Computed values

Task: estimate the r2SCAN meta-GGA result for a Si DB backed by three O atoms near the Si0.5Ge0.5(001)/SiO2 interface, Si0.5Ge0.5 strained to Si (3.6 Å into the amorphous SiO2 from interface 2, total charge 0, reaction: Si-H + H2O → Si-OH + H2) (remark: one path at one site in one model; an end point may not be fully relaxed; the products have a lower arrangement; not checked against measurements).
Answer: energy of the final state relative to the neutral passivated site alone and H2O in the gas -0.78 eV

Task: estimate the r2SCAN meta-GGA result for a Si dangling bond (backed by three C) near the interface of SiO2 on 4H-SiC(11-20) (0.8 Å into the 4H-SiC from interface 1, total charge 0, reaction: Si-H + H2O → Si-OH + H2) (remark: one path at one site in one model; the products have a lower arrangement; not checked against measurements).
Answer: energy of the final state relative to the neutral passivated site alone and H2O in the gas 0.97 eV